According to r²SCAN+rVV10, Au2O3SSe3 (P21/c, no. 14) has a mass per unit volume of 6.66 g/cm3, a ΔE vs. competing phases of 46 meV atom⁻¹ and a cohesive energy of 3.55 eV per atom. According to r2SCAN, Ba2C (C2/m, no. 12) has a mass per unit volume of 4.15 g/cm3, a cohesive energy of 3.43 eV per atom and a DOS(E_F) of 0.232 per eV per atom. According to r2SCAN, LiN4VY2 (P21, no. 4) (ISPIN = 1) has a mass per unit volume of 4.40 g/cm3 and a cohesive energy of 5.59 eV per atom. According to r2SCAN, La3Mn2N4P (P4/mmm, no. 123) has a mass per unit volume of 6.47 g/cm3, a cohesive energy of 5.34 eV per atom and a DOS(E_F) of 0.10 per eV per atom. At the r²SCAN+rVV10 level, Cu2SrTe2 (P-3m1, no. 164) shows a mass per unit volume of 6.22 g/cm3 and a cohesive energy of 3.78 eV per atom. According to r²SCAN+rVV10, Mn2SBr2 (R3m) has a mass per unit volume of 4.49 g/cm3 and a cohesive energy of 3.75 eV per atom. At the r2SCAN level, CaNb2S6 (P1) shows a mass per unit volume of 3.52 g/cm3, a ΔE vs. competing phases of 84 meV atom⁻¹, a cohesive energy of 4.92 eV per atom and a DOS(E_F) of 0.10 per eV per atom. According to r²SCAN+rVV10, metaboric acid (Pna21, no. 33) has a mass per unit volume of 2.73 g/cm3 and a cohesive energy of 5.57 eV per atom. Measurements on HBO2 (cubic, P-43n) find a density of 2.487 g/cm³ (single crystal). According to r²SCAN+U, As2MgO6 (P321, no. 150) (ISPIN = 1) has a mass per unit volume of 5.23 g/cm3. At the r2SCAN level, BaGe2O4 (P21/c, no. 14) shows a mass per unit volume of 4.40 g/cm3, a ΔE vs. competing phases of 67 meV atom⁻¹ and a cohesive energy of 5.14 eV per atom. At the r2SCAN level, Mn2Pd2Ti (Immm, no. 71) shows a mass per unit volume of 8.21 g/cm3, a ΔE vs. competing phases of 44 meV atom⁻¹, a cohesive energy of 4.31 eV per atom and a DOS(E_F) of 0.64 per eV per atom. According to r²SCAN+rVV10, Bi2GaSnTe6 (P-3m1) has a mass per unit volume of 6.86 g/cm3, a ΔE vs. competing phases of 42 meV atom⁻¹ and a cohesive energy of 2.91 eV per atom.